Ba2InLaTe5 (space group Cmc21) / DFT-HSE06 / calculated band gap: 1.33 eV
S3ScZr (space group P-6c2) / DFT-HSE06 / calculated band gap: 0.00 eV